## intermetallic Nb4ReMo (#65)
PET-OMat-S (machine-learned potential) results
B0: 213 GPa